orthorhombic AlZr3 (Pmm2, no. 25), in the MgZr3 lattice by r2SCAN -> mean distance to the nearest neighbour 3.124 Å, mean distance from the Al site to its 12 nearest neighbours 3.182 Å